{"formula": "Te4Th", "sg": "P4/nbm", "case": "temperature: 300, doping: 20", "xc": "r2SCAN's bands with HSE06's correction to the gap (with spin-orbit coupling)", "theoretical band gap with spin-orbit coupling, negative for an overlap [eV]": 0.93}
{"formula": "Li4BaAs2", "sg": "R-3m", "case": "temperature: 300, doping: 20", "xc": "r2SCAN's bands with HSE06+D3's correction to the gap (with spin-orbit coupling)", "theoretical band gap with spin-orbit coupling, negative for an overlap [eV]": 1.07}